Cu2MgSiTe4 [I-42m, no. 121] by HSE06 -> calculated minimum direct energy gap 1.662 eV
SnCd3S4 [I-42m, no. 121] by DD-RSH-CAM -> calculated minimum direct energy gap 2.668 eV
PbLaSbO6 [P312, no. 149], under biaxial strain of +2% in the (11-20) plane by SOGGA11 -> calculated minimum direct energy gap 3.094 eV
Sc2InN3 [Immm], +1% uniaxial strain along [100] by r²SCANh -> calculated minimum direct energy gap 2.783 eV
Bi5SbWO12 [P1, no. 1], under biaxial strain of +1.5% in the (010) plane by HSE06 -> calculated minimum direct energy gap 3.449 eV
PbSr2S4 [P21/m, no. 11] by HSE06 -> calculated minimum direct energy gap 2.134 eV, direction-averaged hole mass mh (harmonic mean) 0.656 mₑ
Cs2PoBrCl5 [I4mm, no. 107], under biaxial strain of +3% in the (100) plane by DD-r²SCANH -> calculated minimum direct energy gap 5.534 eV
GaInSSe [Cm, no. 8], -2.25% biaxial (001) strain at constant perpendicular cell length by MN15 -> calculated minimum direct energy gap 3.951 eV